| formula | symmetry | functional | calculated energy band gap [eV] |
|---|---|---|---|
| Al1 As4 B1 Ga2 | P3m1, trigonal | TPSSh | 0.53 |